Computed values

Within rVV10, Mo2S2SeTe (C2/m) is found to have a bulk elastic modulus of 48 GPa.

Within r²SCAN, AlGa2InO6 (C2/c) is found to have a formation energy per atom of -2.30 eV/atom.